First-principles data

Q: What does GGA-PBEsol give for WCo7 in Fm-3m (+1% biaxial strain in the (001) plane)?
A: The elastic strain energy is 1.616 meV per atom and the average of the two in-plane principal stresses (tension taken as positive) is 2.577 GPa.

Task: estimate the PET-OMAD-S+D3(BJ) (machine-learned potential) result for C13H10N4Te5 in C2, No. 5 (under biaxial strain of +1.5% in the (010) plane, other dimensions fixed) (remark: doubtful: it relaxed to a cell whose proportions differ from the given one's by over 8%).
Answer: elastic strain energy 0.594 meV per atom and average of the two in-plane principal stresses (tension taken as positive) 0.387 GPa

Q: What does MACE-MPA-0 (machine-learned potential) give for Ca2PbBiO6 in R3, No. 146 (under biaxial strain of -0.5% in the (10-10) plane)?
A: The elastic strain energy is 0.356 meV per atom and the average of the two in-plane principal stresses (tension taken as positive) is -0.770 GPa.

Task: estimate the r2SCAN meta-GGA result for rock-salt ZnO in Fm-3m, No. 225 (+0.75% strain applied along the [001] axis).
Answer: elastic strain energy 0.234 meV per atom and uniaxial stress (tension positive) 1.029 GPa

Q: What does GGA-PBEsol give for Ag15P4S16Cl3 in I-43d, No. 220 (under biaxial strain of +3% in the (110) plane, other dimensions fixed)?
A: The elastic strain energy is 14.30 meV per atom and the average of the two in-plane principal stresses (tension taken as positive) is 3.425 GPa.

Q: What does PET-MAD-S 1.6 (machine-learned potential) give for Mn5Si3 in P63/mcm, No. 193 (under biaxial strain of -0.5% in the (0001) plane)?
A: The elastic strain energy is 0.912 meV per atom and the average of the two in-plane principal stresses (tension taken as positive) is -2.710 GPa.

Q: What does MACE-MPA-0 (machine-learned potential) give for K2BaIrO4 in I-4m2, No. 119 (under biaxial strain of +1% in the (001) plane)?
A: The elastic strain energy is 1.505 meV per atom and the average of the two in-plane principal stresses (tension taken as positive) is 1.296 GPa.

Q: What does PET-OMat-S (machine-learned potential) give for WNi3 in P63/mmc, No. 194 (under biaxial strain of +3.6% in the (11-20) plane, other dimensions fixed)?
A: The elastic strain energy is 47.11 meV per atom and the average of the two in-plane principal stresses (tension taken as positive) is 16.20 GPa.